Relaxed structures from a DFT study of Mn on Ga's site at the perfect screw dislocation in GaAs (F-43m)

They can include metastable forms and reference structures, such as a clean host or a free molecule. Learned potentials proposed many of the starting structures, and made any amorphous part.

The defect in the dipole's cell (As288Ga287Mn, charge -2, net moment 4 μB), relaxed in r2SCAN:
576
Lattice="21.2493 -19.6576 2.0034 20.655 19.6576 -2.0062 0 0 16.0337" pbc="T T T"
Ga 30.107 10.236 -0.97
As 27.771 9.482 -0.757
Ga 13.841 6.894 -0.676
As 13.843 9.345 -0.746
As 25.468 6.18 -0.56
Ga 16.158 10.18 -0.596
Ga 23.129 10.259 -0.567
As 16.154 12.632 -0.56
Ga 25.431 13.561 -0.594
As 18.515 6.121 -0.502
Ga 20.828 6.961 -0.484
As 20.815 9.417 -0.528
As 23.117 12.717 -0.507
Ga 18.462 13.475 -0.474
Ga 18.546 3.668 -0.356
As 18.439 15.928 -0.327
Ga 20.736 16.783 -0.297
Ga 40.734 0.398 0.02
As 20.66 19.232 -0.029
Ga 5.789 0.486 0.112
Ga 30.069 0.625 0.258
As 25.708 -3.647 0.384
Ga 14.121 -2.953 0.382
As 5.687 2.926 0.384
Ga 35.959 3.594 0.435
Ga 28.029 -2.79 0.481
As 33.657 2.728 0.61
Ga 8.002 3.702 0.618
As 11.852 -3.88 0.693
As 8.009 6.167 0.732
As 30.404 -6.945 0.834
Ga 11.81 -6.296 0.774
Ga 31.288 6.949 0.911
As 10.335 9.407 0.981
As 31.291 9.412 0.983
As 9.459 -6.965 1.12
Ga 10.33 6.949 1.061
Ga 32.725 -6.164 1.174
As 32.716 -3.708 1.226
As 28.936 6.267 1.203
Ga 12.667 10.187 1.211
As 12.728 2.787 1.331
Ga 28.968 3.84 1.28
Ga 26.617 10.283 1.295
As 15.02 6.09 1.375
As 17.327 9.377 1.426
As 24.299 9.453 1.422
As 26.616 12.746 1.364
Ga 14.976 13.457 1.427
Ga 7.041 -2.765 1.527
Ga 15.033 3.634 1.522
As 21.995 6.152 1.529
Ga 17.336 6.922 1.478
Ga 24.31 6.994 1.453
Ga 19.64 10.216 1.476
As 19.627 12.67 1.525
Ga 21.936 13.514 1.521
As 4.741 -3.637 1.584
Ga 35.031 -2.924 1.567
As 26.676 2.898 1.586
As 10.711 -0.565 1.661
As 19.715 2.848 1.685
Ga 22.023 3.694 1.673
As 21.901 15.967 1.678
As 34.911 -0.488 1.903
Ga 12.945 0.372 1.918
As 17.5 -0.454 2.027
As 24.354 -0.395 1.991
Ga 2.279 0.439 2.004
Ga 19.795 0.4 1.976
Ga 26.645 0.419 1.955
Ga 37.218 0.358 1.995
As 6.959 -0.329 2.095
As 20.004 -16.81 2.295
Ga 22.303 -15.954 2.308
As 22.199 -3.692 2.287
Ga 17.57 -2.905 2.275
Ga 24.506 -2.837 2.328
As 22.28 -13.5 2.445
As 19.919 -6.99 2.441
Ga 22.23 -6.145 2.443
As 15.268 -3.752 2.404
As 37.156 2.802 2.39
Ga 4.53 3.734 2.406
Ga 17.615 -12.751 2.494
Ga 24.59 -12.661 2.516
As 17.615 -10.289 2.544
As 24.59 -10.205 2.545
Ga 19.928 -9.447 2.491
Ga 15.278 -6.206 2.54
As 15.303 -13.591 2.594
As 26.907 -6.907 2.602
As 29.261 -3.624 2.602
Ga 10.611 -2.912 2.613
Ga 26.903 -9.356 2.675
As 9.175 3.017 2.72
Ga 12.964 -9.478 2.762
As 12.968 -7.027 2.774
Ga 29.236 -6.078 2.775
Mn 29.931 0.562 2.823
Ga 32.454 3.622 2.755
As 32.478 6.097 2.84
Ga 30.112 10.243 3.041
Ga 9.076 0.612 3.067
As 11.523 6.112 3.135
As 33.914 -7.025 3.2
Ga 8.289 -6.099 3.189
Ga 31.593 -2.874 3.235
As 30.127 2.987 3.206
Ga 11.524 3.647 3.229
Ga 13.844 6.92 3.335
Ga 27.79 7.003 3.275
As 13.834 9.378 3.264
As 27.783 9.464 3.269
As 8.315 -3.627 3.362
As 25.472 6.181 3.45
Ga 16.154 10.193 3.411
Ga 23.125 10.251 3.442
As 16.145 12.647 3.445
Ga 25.426 13.552 3.407
As 18.507 6.11 3.505
Ga 20.822 6.953 3.522
As 20.811 9.41 3.479
As 23.114 12.708 3.498
Ga 18.455 13.485 3.535
As 36.212 -3.751 3.566
Ga 3.543 -2.831 3.647
As 16.22 2.809 3.587
Ga 25.506 3.72 3.574
Ga 38.51 -2.906 3.692
As 23.193 2.883 3.694
Ga 18.534 3.654 3.653
As 18.426 15.938 3.681
Ga 20.724 16.79 3.715
As 31.621 -0.596 4.035
As 38.445 -0.457 3.952
As 3.388 -0.392 3.989
As 20.961 -0.426 4.002
As 27.887 -0.367 3.969
Ga 16.263 0.371 3.969
Ga 23.246 0.431 3.977
Ga 40.734 0.397 4.004
As 20.64 19.239 3.991
As 13.934 -0.482 4.07
Ga 33.839 0.298 4.051
Ga 5.653 0.443 4.074
As 23.477 -16.77 4.288
Ga 18.807 -16.009 4.331
As 18.736 -3.729 4.293
Ga 21.039 -2.875 4.263
Ga 18.759 -6.182 4.44
As 25.684 -3.662 4.391
Ga 14.077 -2.927 4.389
As 5.709 2.911 4.393
As 18.792 -13.55 4.476
As 25.76 -13.47 4.527
Ga 21.102 -12.704 4.458
As 21.097 -10.248 4.498
Ga 23.411 -9.406 4.533
As 16.451 -7.023 4.529
As 23.401 -6.953 4.473
Ga 27.986 -2.779 4.458
Ga 35.949 3.605 4.463
Ga 14.138 -12.767 4.645
Ga 16.453 -9.479 4.566
Ga 25.716 -6.108 4.563
As 33.656 2.743 4.647
Ga 28.073 -12.645 4.697
As 14.144 -10.311 4.715
As 28.077 -10.195 4.702
As 11.743 -3.662 4.679
Ga 7.996 3.839 4.678
As 30.414 -6.953 4.844
Ga 11.758 -6.149 4.775
As 7.987 6.26 4.755
Ga 30.403 -9.403 4.931
Ga 31.281 6.922 4.909
As 10.34 9.42 4.989
As 31.286 9.391 4.987
As 9.45 -6.947 5.137
Ga 10.334 6.965 5.067
Ga 32.762 -6.247 5.198
As 32.774 -3.837 5.241
As 28.96 6.144 5.235
Ga 12.668 10.192 5.246
Ga 28.989 3.661 5.319
Ga 26.606 10.288 5.296
As 12.721 2.736 5.368
As 15.014 6.073 5.378
As 17.326 9.374 5.428
As 24.294 9.446 5.43
As 26.6 12.742 5.373
Ga 14.982 13.453 5.45
Ga 7.06 -2.807 5.5
Ga 15.03 3.609 5.537
As 21.991 6.151 5.535
Ga 17.331 6.915 5.484
Ga 24.305 6.985 5.46
Ga 19.64 10.215 5.481
As 19.631 12.673 5.527
Ga 21.942 13.519 5.525
As 4.746 -3.652 5.583
Ga 35.045 -2.941 5.585
As 26.656 2.903 5.592
Ga 9.04 0.559 5.673
As 19.714 2.847 5.689
Ga 22.023 3.695 5.675
As 21.913 15.975 5.678
Ga 26.716 0.452 5.898
As 17.497 -0.463 5.972
As 35.085 -0.504 5.973
As 6.832 -0.386 6.024
As 24.411 -0.389 6.014
Ga 2.275 0.441 6.047
Ga 19.782 0.397 5.95
Ga 37.33 0.355 6.019
Ga 12.849 0.33 6.133
As 19.999 -16.812 6.297
Ga 22.299 -15.961 6.31
As 22.204 -3.688 6.304
Ga 17.56 -2.912 6.269
Ga 24.513 -2.833 6.339
As 15.26 -3.763 6.384
As 37.18 2.799 6.394
Ga 4.527 3.733 6.387
As 22.282 -13.506 6.451
Ga 17.614 -12.746 6.506
Ga 24.593 -12.66 6.525
Ga 19.928 -9.444 6.504
As 19.921 -6.987 6.456
Ga 15.273 -6.217 6.534
Ga 22.234 -6.142 6.456
As 15.305 -13.584 6.614
As 17.616 -10.286 6.558
As 24.589 -10.207 6.552
As 26.907 -6.921 6.604
As 29.244 -3.63 6.585
Ga 12.956 -9.489 6.735
Ga 26.909 -9.375 6.678
As 12.956 -7.031 6.721
As 9.17 2.873 6.652
Ga 29.231 -6.081 6.775
Ga 10.608 -3.013 6.825
Ga 32.419 3.597 6.792
As 32.454 6.079 6.854
As 31.669 -0.498 6.989
Ga 30.106 10.229 7.044
As 10.694 -0.588 7.082
As 11.508 6.106 7.137
Ga 8.267 -6.108 7.208
Ga 31.585 -2.902 7.152
Ga 11.48 3.645 7.203
Ga 27.78 7.011 7.241
As 33.917 -7.02 7.256
As 30.111 2.826 7.333
Ga 13.842 6.892 7.34
As 13.845 9.344 7.268
As 27.775 9.463 7.259
As 8.271 -3.649 7.401
Ga 16.159 10.179 7.419
Ga 23.128 10.258 7.447
Ga 25.43 13.562 7.42
As 18.514 6.121 7.513
As 25.47 6.174 7.455
Ga 20.827 6.961 7.53
As 20.814 9.417 7.486
As 16.157 12.631 7.453
As 23.116 12.717 7.507
Ga 18.464 13.475 7.542
As 36.214 -3.757 7.593
Ga 3.559 -2.822 7.647
As 16.243 2.814 7.601
Ga 25.501 3.712 7.601
Ga 38.509 -2.909 7.715
As 23.183 2.882 7.701
Ga 18.545 3.668 7.659
As 18.442 15.928 7.686
Ga 20.738 16.784 7.718
As 38.453 -0.461 8.009
As 3.486 -0.378 8.001
As 20.921 -0.423 8.002
As 27.793 -0.39 7.998
Ga 33.746 0.282 7.974
Ga 16.427 0.378 7.971
Ga 23.217 0.43 7.962
Ga 40.728 0.399 8.036
As 20.663 19.234 7.983
As 14.185 -0.505 8.056
Ga 5.788 0.487 8.127
As 23.471 -16.766 8.298
Ga 18.818 -16 8.339
As 18.719 -3.724 8.299
Ga 21.023 -2.873 8.268
Ga 18.747 -6.18 8.448
As 25.698 -3.659 8.402
Ga 14.121 -2.955 8.398
Ga 30.028 0.498 8.425
As 5.687 2.926 8.4
As 18.801 -13.544 8.483
As 25.763 -13.469 8.538
Ga 21.109 -12.701 8.463
As 21.104 -10.245 8.505
Ga 23.417 -9.402 8.541
As 16.435 -7.019 8.539
As 23.409 -6.95 8.482
Ga 28.016 -2.806 8.481
Ga 35.965 3.6 8.457
Ga 16.439 -9.479 8.575
Ga 25.725 -6.108 8.567
As 33.671 2.731 8.647
Ga 8.002 3.701 8.635
Ga 14.118 -12.763 8.657
Ga 28.07 -12.624 8.741
As 14.119 -10.293 8.723
As 28.078 -10.177 8.728
As 11.851 -3.882 8.71
As 8.009 6.166 8.748
As 30.411 -6.937 8.85
Ga 11.809 -6.299 8.79
Ga 30.411 -9.396 8.943
Ga 31.286 6.944 8.919
As 10.338 9.405 8.997
As 31.289 9.408 8.999
As 9.458 -6.97 9.136
Ga 10.33 6.947 9.078
Ga 32.727 -6.144 9.209
As 28.939 6.25 9.229
Ga 12.671 10.175 9.227
As 32.717 -3.679 9.27
As 12.728 2.785 9.347
Ga 28.966 3.819 9.293
Ga 26.615 10.286 9.301
As 15.021 6.087 9.389
As 17.329 9.375 9.441
As 24.298 9.452 9.436
As 26.614 12.748 9.376
Ga 14.987 13.446 9.447
Ga 7.041 -2.765 9.542
Ga 15.034 3.631 9.538
As 21.993 6.153 9.543
Ga 17.337 6.92 9.493
Ga 24.308 6.992 9.464
Ga 19.641 10.215 9.491
As 19.63 12.669 9.54
Ga 21.937 13.514 9.537
As 4.74 -3.635 9.598
Ga 35.038 -2.929 9.6
As 26.671 2.9 9.604
As 10.712 -0.567 9.676
As 19.713 2.848 9.701
Ga 22.02 3.695 9.686
As 21.903 15.967 9.693
Ga 12.945 0.37 9.934
Ga 26.62 0.427 9.944
As 17.495 -0.455 10.044
As 34.955 -0.487 9.96
As 24.341 -0.396 10.015
Ga 2.282 0.441 10.018
Ga 19.788 0.4 9.994
Ga 37.25 0.368 10.032
As 6.959 -0.329 10.11
As 20.004 -16.808 10.308
Ga 22.303 -15.952 10.323
As 22.197 -3.692 10.305
Ga 17.568 -2.906 10.292
Ga 24.503 -2.836 10.343
As 15.266 -3.754 10.421
As 37.174 2.813 10.407
Ga 4.531 3.735 10.422
As 22.282 -13.498 10.46
Ga 17.618 -12.747 10.511
Ga 24.592 -12.658 10.532
Ga 19.929 -9.445 10.508
As 19.92 -6.989 10.458
Ga 22.232 -6.144 10.46
As 15.307 -13.587 10.612
As 17.617 -10.287 10.561
As 24.593 -10.201 10.562
As 26.913 -6.899 10.618
Ga 15.276 -6.208 10.556
As 29.27 -3.616 10.618
Ga 10.611 -2.913 10.629
Ga 26.907 -9.352 10.693
As 9.175 3.015 10.737
Ga 12.962 -9.482 10.777
As 12.966 -7.029 10.79
Ga 29.246 -6.079 10.792
Ga 32.482 3.639 10.761
As 32.474 6.108 10.859
Ga 30.011 0.624 10.951
Ga 9.076 0.611 11.083
Ga 30.112 10.248 11.054
As 33.926 -7.037 11.213
Ga 8.288 -6.098 11.203
Ga 11.524 3.644 11.245
As 11.524 6.109 11.152
Ga 31.592 -2.895 11.31
As 30.13 3.033 11.273
Ga 27.779 7.024 11.277
As 13.839 9.368 11.279
As 27.779 9.479 11.278
As 8.314 -3.626 11.377
Ga 13.846 6.912 11.351
Ga 16.158 10.186 11.428
Ga 25.426 13.553 11.421
As 18.507 6.11 11.522
As 25.469 6.186 11.464
Ga 20.821 6.954 11.538
As 20.811 9.41 11.495
Ga 23.125 10.251 11.456
As 16.153 12.638 11.463
As 23.115 12.708 11.514
As 36.23 -3.762 11.584
As 16.219 2.809 11.604
Ga 25.497 3.725 11.589
Ga 18.461 13.48 11.552
Ga 38.525 -2.909 11.711
Ga 3.545 -2.83 11.662
As 23.187 2.886 11.71
Ga 18.533 3.654 11.669
As 18.435 15.933 11.699
Ga 20.732 16.789 11.732
As 27.905 -0.319 11.947
As 38.476 -0.458 11.975
As 3.389 -0.391 12.004
As 20.954 -0.425 12.019
Ga 16.261 0.371 11.987
Ga 23.235 0.436 11.997
Ga 40.757 0.4 12.024
As 20.651 19.238 12.012
As 13.933 -0.482 12.087
Ga 5.654 0.443 12.09
Ga 33.907 0.352 12.068
As 23.479 -16.768 12.303
Ga 18.822 -16.001 12.348
As 18.736 -3.728 12.31
Ga 21.038 -2.874 12.281
As 31.677 -0.584 12.262
As 25.701 -3.632 12.408
Ga 14.077 -2.927 12.406
As 5.709 2.911 12.41
As 18.8 -13.542 12.492
As 25.761 -13.47 12.543
Ga 21.109 -12.696 12.474
As 21.104 -10.239 12.514
Ga 23.419 -9.395 12.549
As 16.451 -7.022 12.546
As 23.413 -6.938 12.49
Ga 18.759 -6.181 12.457
Ga 28.011 -2.756 12.468
Ga 35.979 3.623 12.476
Ga 16.453 -9.478 12.582
Ga 25.73 -6.089 12.578
Ga 14.141 -12.765 12.661
Ga 28.074 -12.646 12.713
As 14.144 -10.31 12.731
As 28.078 -10.196 12.719
As 11.743 -3.661 12.696
As 33.681 2.776 12.662
Ga 7.996 3.837 12.694
Ga 11.757 -6.147 12.79
As 7.987 6.258 12.771
Ga 30.405 -9.411 12.948
As 30.415 -6.959 12.862
Ga 31.282 6.944 12.926
As 10.34 9.415 13.006
As 31.287 9.407 13.003
Ga 10.334 6.961 13.084
As 9.45 -6.943 13.152
Ga 32.768 -6.279 13.206
As 28.948 6.202 13.244
As 32.801 -3.866 13.261
Ga 28.957 3.744 13.341
Ga 12.672 10.178 13.259
Ga 26.603 10.296 13.31
As 12.721 2.736 13.386
As 15.015 6.072 13.398
As 17.327 9.372 13.448
As 24.294 9.448 13.446
As 26.599 12.748 13.389
Ga 7.06 -2.807 13.517
Ga 17.332 6.914 13.503
Ga 24.303 6.988 13.477
Ga 19.642 10.214 13.499
As 19.634 12.671 13.547
Ga 14.985 13.445 13.464
Ga 21.944 13.518 13.543
As 4.746 -3.651 13.598
Ga 35.072 -2.953 13.599
As 26.649 2.924 13.61
Ga 15.031 3.609 13.556
As 21.989 6.154 13.552
Ga 9.04 0.559 13.69
As 19.713 2.849 13.706
Ga 22.02 3.698 13.693
As 21.915 15.974 13.697
Ga 26.736 0.476 13.928
As 17.496 -0.461 13.99
As 35.127 -0.509 13.967
As 6.832 -0.385 14.041
As 24.424 -0.376 14.018
Ga 19.78 0.398 13.969
Ga 37.369 0.365 14.035
Ga 12.849 0.331 14.15
Ga 2.283 0.44 14.066
As 20.008 -16.809 14.315
Ga 22.306 -15.959 14.328
As 22.211 -3.681 14.32
Ga 17.56 -2.909 14.286
As 15.26 -3.76 14.401
Ga 24.519 -2.819 14.36
As 37.191 2.804 14.41
Ga 4.528 3.733 14.405
As 22.286 -13.503 14.468
Ga 17.624 -12.738 14.522
Ga 24.595 -12.658 14.542
Ga 19.934 -9.438 14.52
As 19.927 -6.982 14.472
Ga 22.239 -6.135 14.472
As 15.314 -13.571 14.631
As 17.622 -10.278 14.574
As 24.589 -10.205 14.569
As 26.903 -6.921 14.622
Ga 15.275 -6.214 14.551
As 29.227 -3.641 14.604
Ga 26.908 -9.376 14.695
As 12.958 -7.025 14.738
As 9.17 2.873 14.669
Ga 12.959 -9.481 14.752
Ga 29.227 -6.096 14.793
Ga 10.609 -3.012 14.842
Ga 32.432 3.641 14.796
As 31.635 -0.559 14.882
As 32.462 6.11 14.869
As 10.695 -0.587 15.1
Ga 8.268 -6.105 15.225
Ga 31.572 -2.983 15.151
Ga 11.48 3.645 15.221
As 11.508 6.106 15.155
As 33.923 -7.037 15.265
As 30.113 2.918 15.296
Ga 27.769 7.037 15.264
As 8.271 -3.647 15.418
As 36.223 -3.764 15.611
As 16.244 2.815 15.62
Ga 25.497 3.719 15.628
Ga 38.517 -2.912 15.729
Ga 3.561 -2.823 15.665
As 23.182 2.886 15.717
Ga 33.767 0.308 15.9
As 38.462 -0.466 16.027
As 3.489 -0.38 16.022
As 20.929 -0.42 16.015
As 27.82 -0.363 16.011
Ga 16.428 0.379 15.99
Ga 23.228 0.433 15.977
As 14.185 -0.503 16.074
As 23.473 -16.766 16.317
As 18.722 -3.721 16.315
Ga 21.026 -2.869 16.284
Ga 18.83 -15.996 16.357
As 18.805 -13.541 16.5
Ga 21.112 -12.698 16.48
As 21.106 -10.242 16.522
As 23.412 -6.945 16.499
Ga 18.75 -6.176 16.464
As 25.763 -13.47 16.555
Ga 16.444 -9.473 16.592
Ga 23.419 -9.399 16.559
As 16.438 -7.014 16.555
Ga 25.728 -6.099 16.587
Ga 14.128 -12.748 16.674
As 14.124 -10.282 16.739
As 28.075 -10.18 16.745
Ga 28.07 -12.627 16.757
Ga 30.409 -9.402 16.96
